Simulation summary

Calculations on Ga2Si2O7 [P21/c] with DD-r2SCANH with spin-orbit coupling yield a calculated bandgap of 7.8 eV.
With r2SCAN+rVV10, we obtain for TlInSe2 [R-3m] a shear modulus of 23 GPa and a tensile modulus of 59 GPa.
Calculations on the ditungsten boride (101) surface [I4/mcm] with r2SCAN yield a surface energy of 3.5 J/m^2.
With r2SCAN, we obtain for Lu2Mn2O7 [Fd-3m] a density of 8.08 g/cc, a decomposition energy (negative if stable) of -81 meV per atom and a cohesive energy E_c of 6.11 eV per atom.
Calculations on chalcopyrite silver gallium telluride with HSEsol yield a calculated bandgap of 1.2 eV. In experiments on AgGaTe2 (I-42d), the band gap is 1.32 eV (chalcopyrite, 300 K).
With r2SCAN, we obtain for the (01-12) surface of InF3 [R-3c] a surface energy of 0.8 J/m^2.
With r2SCAN, we obtain for Sc5CS4 [I4/m] a shear modulus of 72 GPa and a tensile modulus of 177 GPa.
Calculations on SnGeO4 [I-4] with HSE06 yield a calculated bandgap of 4.6 eV.